Calculated properties

The (11-20) facet of rhombohedral InGaNAs (No. 160) (film 7.4 angstroms in thickness) was studied in HISS (remark: doubtful: it includes the strain energy of another functional's geometry), where its E_surf equals 0.21 J/m^2. The (110) facet of tetragonal Al2GeS (No. 122) (film 3.9 angstroms in thickness) was studied in PET-OMat-S (machine-learned potential), where its E_surf equals 0.48 J/m^2. Within DFT-r2SCAN, the (100) surface of Na4InBr5 (I4/m) (19.2 Å film) is found to have an E_surf of 0.17 J/m^2. The (010) facet of monoclinic Ba2CaIn2Sb4 (No. 12) (film 10.2 angstroms in thickness) was studied in DFT-r2SCAN, where its E_surf equals 0.57 J/m^2. Within PET-OMat-S+D3(BJ) (machine-learned potential), the (100) surface of Cd4HgS4Te (Imm2) (6.4 Å film) is found to have an E_surf of 0.48 J/m^2. The (100) facet of tetragonal Pd2Zn5 (No. 127) (film 8.7 angstroms in thickness) was studied in DFT-r2SCAN, where its E_surf equals 1.23 J/m^2. The (110) facet of monoclinic Hg2As3Br (No. 15) (film 12.1 angstroms in thickness) was studied in DFT-HSE06 (remark: doubtful: it includes the strain energy of another functional's geometry), where its E_surf equals 0.18 J/m^2. The (010) facet of monoclinic Au3GaSn (No. 11) (film 6.3 angstroms in thickness) was studied in DFT-HSE06 (remark: doubtful: it includes the strain energy of another functional's geometry), where its E_surf equals 0.70 J/m^2. Within DFT-HSE06, the (110) facet of orthorhombic Zr3TaSi2 (No. 42) (film 4.5 angstroms in thickness) (remark: doubtful: it includes the strain energy of another functional's geometry) is found to have an E_surf of 2.22 J/m^2. Within DFT-r2SCAN, the (100) surface of AuIn8 (I4/mmm) (14.7 Å film) (remark: doubtful: the cells may differ in a second way, such as a distortion that only some of them made, so their differences needn't come from the stated change) is found to have an E_surf of 0.39 J/m^2. The (10-10) surface of MgIn2 (P-62m) (19.4 Å film) was studied in DFT-r2SCAN, where its E_surf equals 0.51 J/m^2. Within r2SCAN+SOC, the (110) surface of Li4UO5 (I4/m) (4.7 Å film) (remark: doubtful: it includes the strain energy of another functional's geometry) is found to have an E_surf of 0.64 J/m^2. The (010) facet of orthorhombic La3ScO6 (No. 38) (film 9.3 angstroms in thickness) was studied in DFT-r2SCAN, where its E_surf equals 1.50 J/m^2. Within DFT-PBEsol, the (10-10) facet of C14 MgIr2 (film 4.5 angstroms in thickness) is found to have an E_surf of 2.06 J/m^2. Within DFT-PBEsol, the (100) facet of tetragonal Li4OBr2 (No. 139) (film 5.8 angstroms in thickness) is found to have an E_surf of 0.42 J/m^2. The (101) surface of tetragonal scheelite BiVO4 (I41/a) (9.3 Å film) was studied in PBEsol+U (remark: doubtful: it includes the strain energy of another functional's geometry), where its E_surf equals 0.68 J/m^2.